TASK run on vacancy on the Si site near the SiO₂-on-4H-SiC(112̄0) interface, on the 4H-SiC side, 2.3 Å from interface 1, site with 4 C nearest neighbors (remark: one site in one model; the defect moves or rebonds away from this site; its rebonding leaves an atom further out short of a bond; the same calculation in HSE06 missed its lab check) finished: (+2/+1) charge transition level above the VBM of 4H-SiC = 0.84 eV